Calculated properties

We ran r2SCAN meta-GGA on Ca2H2O (space group P-3m1) and found that its electron effective mass m* is 0.85 m_e.
We ran HSE06 hybrid DFT on ordered Mg0.25Cd0.25Zn0.5Te (space group Pm) (carriers: both) and found that its minimum vertical separation between the two lowest conduction bands near the CBM (HSE06, up to 5 eV) is 0.82 eV, its minimum effective mass of holes over all directions at the HSE06 level is 0.33 m_e, its largest principal hole effective mass (HSE06) is 1.36 m_e, its assured valence-band density of states effective mass at the HSE06 level is 0.48 m_e, its p-type Fermi surface complexity factor calculated with the HSE06 hybrid functional is 1.0 and its assured hole Fermi surface complexity factor (HSE06) is 1.0.
When GeS (space group R3m) is calculated with r²SCAN+D4, the total magnetic moment per atom is 0.0 μB per atom.
We ran r2SCAN meta-GGA on HoIr3B2 (space group P6/mmm) and found that its resistivity ρ at 300 K is 52 micro-ohm cm.
We ran r2SCAN meta-GGA on ordered Sn0.75Ge0.25 (space group I-42d) and found that its total magnetic moment per atom is 0.0 μB per atom.
We ran r²SCANh on orthorhombic CaTiO3 (space group Pnma) and found that its computed direct gap E_g^dir is 3.68 eV, its mass per unit volume is 4.08 g/cm^3 and its E_compound − E_competing phases is -33 meV atom⁻¹. In the lab, CaTiO3 (Pnma) shows a smallest direct gap of 3.5 eV (orthorhombic perovskite, Gamma-Gamma, approximate) and a density of 4 g/cm³.
We ran r2SCAN meta-GGA on K8Ba4Y4Se11SI3Br (space group Pm) and found that its total magnetic moment per atom is 0.0 μB per atom.
When Li2Cd3Te4 (space group P-43m) is calculated with r²SCAN, of the electrons alone, at long wavelengths, the birefringence is 0.000 and the optical refractive index is 2.543.